[ωB97M-V//ωB97X-D3(BJ)] gas-phase ion-pair formation e⁻ + GeCl2(OEt) → GeCl(OEt)⁺ + Cl⁻ + e⁻ (remark: not checked against measurements): thermochemical threshold energy at 0 K = 7.76 eV
[a mean-field microkinetic model on RPBE//rev-vdW-DF2 (worse than guessing on published processes)] thermal ALD of Al3Sc on Al/Sc-terminated Al3Sc(111) from Sc(N(CH3)2)3, then Al(CH3)3, then H2, doses: 10 Pa for 2 s then 100 Pa for 10 s then 100 Pa for 10 s, with 5 s purges (remark: this model missed its lab check; growth from the precursor alone may be false; the model has no sink for the precursor's carbon, so any that stays limits growth; saturation is unsure, as dense layers rebuild the surface; no growth of Al3Sc, with solid C favoured; that may be false, as this functional puts deposition too far uphill; the precursor alone deposits more if its residues can form a compound): net Al growth per cycle (400 °C) = 0.96 atoms/nm², net Sc growth per cycle (400 °C) = 0.00 atoms/nm²
[rev-vdW-DF2] reaction Co(EtCp)* → Co(cyclo[C(CHCH3)CHCHCHCH])* + H* on Co(0001) (remark: the barrier may be too low, as DFT didn't follow the whole path): C-H distance in the transition state (breaking bond) = 1.57 Å, magnitude of the transition state's imaginary frequency (rigid slab) = 807 cm-1, net Bader charge on the adsorbate in the transition state = -0.44 e, zero-point correction to the forward barrier = -0.21 eV
[PBEsol + Boltzmann transport] ε-Au3In, cell chosen so that a < b (remark: the same calculation in r2SCAN missed its lab check): electron mean free path at 295 K, as ρλ over the phonon-limited resistivity (along a) = 11.2 nm, electron mean free path at 295 K, as ρλ over the phonon-limited resistivity (along b) = 9.09 nm, electron mean free path at 295 K, as ρλ over the phonon-limited resistivity (along c) = 10.3 nm, current-weighted electron mean free path at 295 K (along a) = 11.8 nm, current-weighted electron mean free path at 295 K (along b) = 9.91 nm, current-weighted electron mean free path at 295 K (along c) = 11.0 nm
[RPBE ΔSCF on r2SCAN+rVV10 geometries] p(2×2)-O/Ir(111) (0.25 ML, fcc hollow), N atom (bonded to 2 C and Sn, and to Ir of the surface; one of 2 alike) of intact adsorbed Sn(NMe2)4, areal coverage of 0.98 per square nanometer (remark: its lab check passed, but had no case like this; partly dissociated, with a bond stretched by over 18%): core-level N 1s binding energy (from the Fermi level, calibrated to one measured line) = 397.65 eV
[r2SCAN] an O vacancy with added 2 H near the interface of amorphous SiO2 on amorphous InGaZnO4, 6.4 Å into the amorphous InGaZnO4 from interface 1 (remark: one site in one model; a nearby site is lower; a lower state of another sort isn't counted; a lower structure may be missing; the passivant doesn't stay bonded at the defect; not checked against measurements): binding energy (positive if bound) relative to 2 free H atoms (charge +2 before and after) = 5.71 eV
[r2SCAN molecular dynamics] β-Si3N4(0001) slab carrying 6.0 NH2 and 6.0 NH per square nanometer, recoil ejection of Si(NH2) from the surface, 1.50 nm² cell, 0 K, initial velocity along the outward normal given to the whole Si(NH2) unit, which is anchored by 3 Si-N bonds and whose Si sits 2.27 Å below the top atom (remark: not checked against measurements; the threshold for a recoil of one of its atoms alone could be quite different): threshold recoil energy = 21.5 eV, ratio of the threshold recoil energy to the frozen-atom removal energy = 1.69
[CCSD(T)//ωB97X-D3(BJ)] the gas-phase dissociative electron attachment e⁻ + SiH3(SiMe3) → SiH2(SiMe3)⁻ + H (remark: not checked against measurements): thermochemical threshold energy at 0 K = 2.14 eV
[ωB97M-V/SMD//B3LYP-D4] aqueous oxidation of the Si-Si bond of Si(SiH3)(OH)2-SiH3 (a cluster model of silicon) by H2O2 with H3O⁺, 3 more explicit waters, c(etchant) = 1 mol/L, etchant preassembled, oxidation in multiple steps (remark: this method missed its lab check): Gibbs energy barrier at 25 °C (largest rise from the reactants or any minimum reached first) = 90.6 kJ/mol, log10 of the Eyring rate per bond in s⁻¹ (25 °C, 1 mol/L of preassociated etchant) = -3.1
[HSE06] m-zirconia, substitutional arsenic impurity at the oxygen site, charge 0, spin 1/2, on the O site with 3 Zr at a mean 2.09 Å, about C1 symmetry, nucleus: O with 4 Zr at 2.10 to 2.35 Å, 2.88 Å from the atom with the most spin (remark: this charge is never the stable one): principal ¹⁷O hyperfine value (smallest in size) = -7.46 MHz, principal ¹⁷O hyperfine value (middle in size) = -7.56 MHz, principal ¹⁷O hyperfine value (largest in size) = -13.9 MHz, core-polarization part of the isotropic ¹⁷O hyperfine coupling = 1.53 MHz
[LDA on rescaled PBEsol geometries] Al [Fm-3m], B step (close-packed, with a triangular microfacet) on the (111) surface, unreconstructed, one layer high, from the vicinal (775) surface with terraces 15.6 Å wide (remark: rough, as it depends on the slab's thickness; such dipoles came out smaller than the few measured ones): step dipole moment per period (positive if it lowers the work function) = -0.010 D
[transition-state theory on r2SCAN+rVV10 with PBEsol's prefactor] single Cu adatom on the Ru_0.75Bi_0.25 top layer of Ru(0001) (remark: not checked against measurements; the slab's magnetism may be an artefact; the clean slab's structure differs between functionals; the added element's arrangement is assumed; the prefactor is assumed, and may be tenfold off): rate per path of exchange with a surface atom (25 °C) = 5.8 s⁻¹, rate per path of exchange with a surface atom (100 °C) = 1400 s⁻¹, rate per path of exchange with a surface atom (250 °C) = 740000 s⁻¹, rate per path of exchange with a surface atom (400 °C) = 2.4e+07 s⁻¹
[r2SCAN+rVV10] bare α-Al2O3(0001), surface O atom (bonded to 3 Al, and to Sn of the adsorbate; 0.1 Å below the adsorbate-free surface's top heavy atom; one of 3 alike) beside reacted SnCl4 (split into Cl3Sn (on Al and O) and Cl (on Al)), coverage 0.73 per nm² (remark: other products may be lower): shortest bond length O-Al = 1.80 Å, longest bond length O-Al = 2.13 Å, bond length O-Sn (to the adsorbate) = 2.06 Å
[HSE06 on r2SCAN geometries] amorphous InGaZnO4, O atom (bonded to 2 In and 2 Zn; 3.44 Å from the defect) at an O vacancy (charge 0; the missing O was bonded to 2 Ga and 1 Zn; nearest metals Ga at 2.3 Å, Zn at 2.7 Å, Ga at 3.1 Å, Ga at 3.2 Å and Zn at 3.5 Å) (remark: such values missed their lab check; a learned potential made the glass; includes a lasting rearrangement of the glass): quadrupole coupling C_Q of ¹⁷O = 2.58 MHz
[RPBE] O at an interstitial site of the asymmetric 104° (2 -3 5)/(-1 0 -1) grain boundary in NiSi with the MnP structure, MLFF-screened site, rank 111 out of 156 counting from the most stable, areal solute concentration 0.79 atoms/nm² (remark: not checked against measurements; may depend on the cell's size): segregation energy from its most stable site in bulk NiSi (negative if bound) = -0.29 eV
[r2SCAN on r2SCAN+rVV10 geometries] Al_Zr–V_O pair at the 180° domain wall lying in the (100) plane of the polar o-phase (Pca2₁) of ZrO2, wall without tetragonal-mode reversal or polar-layer shift, moving with O kept inside its metal tetrahedron, one q = +1 complex per 51 Å² of wall, located at (0, 0, 0) and (0.25, -0.25, 0.25) in the non-polar parent cell, 3-fold O site (remark: not checked against measurements; depends on the cell's width): barrier for the same area of wall without the defect = 0.182 eV